Computed values

* Cl at the Σ17 (530)[001] symmetric tilt grain boundary in bcc Mo, 1.15 solute atoms per nm²: r²SCAN (remark: this method missed its lab check) segregation energy at the most favorable segregation site, referenced to the lowest-energy bulk Mo site (negative means segregation is favorable) -2.05 eV